- Ir1 Mg2 Zn2 (001) (C2/c, No. 15), thickness t = 9.9 Å: HSE06 (remark: doubtful: it includes the strain energy of another functional's geometry) E_surf 1.2 J/m²
- Ac1 H1 O2 (100) (P2_1/m, No. 11), thickness t = 17.3 Å: HSE06 E_surf 0.5 J/m²
- Cu1 Ge2 Mg3 Sc3 (10-10) (P-62m, No. 189), thickness t = 12.1 Å: vdW-DF-C09 (remark: doubtful: it includes the strain energy of another functional's geometry) E_surf 1.6 J/m²
- C1 Ge6 Si1 (11-20) (R3m, No. 160), thickness t = 3.8 Å: rev-vdW-DF2 (remark: doubtful: it includes the strain energy of another functional's geometry) E_surf 0.7 J/m²
- Pd2 Ti1 (001) (I4/mmm, No. 139), thickness t = 17.2 Å: r2SCAN E_surf 1.8 J/m²
- Ge2SnTe4 (C2/m), (110) surface, 15.5 Å film: HSE06 (remark: doubtful: it includes the strain energy of another functional's geometry) E_surf 0.1 J/m²
- CaCo2P2 (P4/nmm), (100) surface, 11.5 Å film: SevenNet-l3i5 (machine-learned potential) E_surf 1.1 J/m²
- Bi2 La3 Te1 (11-20) (P-3m1, No. 164), thickness t = 6.9 Å: r2SCAN E_surf 0.9 J/m²
- Cu5 Pt1 (001) (P2/m, No. 10), thickness t = 6.2 Å: PBEsol E_surf 1.8 J/m²
- Co2 Ni5 Pd2 (100) (C2/m, No. 12), thickness t = 15.4 Å: r2SCAN E_surf 2.6 J/m²
- WCr2 (P63/mmc), (10-10) surface, 12.4 Å film: PBEsol E_surf 3.5 J/m²
- Ag1 Mo1 Zr6 (100) (C2/m, No. 12), thickness t = 4.7 Å: r²SCAN+SOC (remark: doubtful: it includes the strain energy of another functional's geometry) E_surf 1.5 J/m²
- TiIrZn2 (F-43m), (110) surface, 6.5 Å film: optPBE-vdW (remark: doubtful: it includes the strain energy of another functional's geometry) E_surf 1.5 J/m²
- MnP-type PdGe (Pnma), (110) surface, 7.6 Å film: r2SCAN E_surf 1.3 J/m²
- V2W7 (P-3m1), (10-10) surface, 3.8 Å film: HSE06 (remark: doubtful: it includes the strain energy of another functional's geometry) E_surf 3.6 J/m²
- CuAl5 (P4/mmm), (101) surface, 10.9 Å film: HSE06 (remark: doubtful: it includes the strain energy of another functional's geometry) E_surf 1.1 J/m²
- Ca3 Ga3 Ge1 Pd2 (10-10) (P-62m, No. 189), thickness t = 6.3 Å: LDA (remark: doubtful: it includes the strain energy of another functional's geometry) E_surf 1.2 J/m²
- Al1 N2 Y1 (010) (Pna2_1, No. 33), thickness t = 14.0 Å: r2SCAN E_surf 1.6 J/m²
- Fe1 Ni3 (100) (P4/nmm, No. 129), thickness t = 4.9 Å: BLYP (remark: doubtful: it includes the strain energy of another functional's geometry) E_surf 2.0 J/m²
- S2 Te1 Zn3 (10-10) (P6_3mc, No. 186), thickness t = 10.3 Å: MACE-MPA-0 (machine-learned potential) E_surf 0.4 J/m²
- NbRh2Al (P4/mmm), (110) surface, 6.1 Å film: PET-OMat-S (machine-learned potential) E_surf 2.2 J/m²
- UBi2O6 (P-3m1), (10-10) surface, 10.0 Å film: r2SCAN E_surf 0.9 J/m²
- lithium metastannate (100) (Cmc2_1, No. 36), thickness t = 10.1 Å: PET-MAD-S 1.6 (machine-learned potential) E_surf 0.7 J/m²
- Co4 Ni1 Pt4 (110) (I4/mmm, No. 139), thickness t = 11.2 Å: PET-OMat-S (machine-learned potential) E_surf 2.4 J/m²